Simulation summary

HSE06 on r2SCAN geometries predicts that Si3Ge (P-4m2) with Be on 2.08% of the Si sites (7.5×10²⁰ cm⁻³) (ordered alloy, periodic array of neutral dopants, site beside 2 Si and 2 Ge, at the undoped r2SCAN lattice, site symmetry mm2, no spin-orbit coupling) (remark: not checked against measurements; another form is close in energy, and other methods may prefer it) has an energy of the conduction valley at 0.33 of the way from Γ to Z relative to the band edge (undoped host) of 0.179 eV and a change on doping in the energy of the conduction valley at 0.33 of the way from Γ to Z relative to the band edge of 0.002 eV.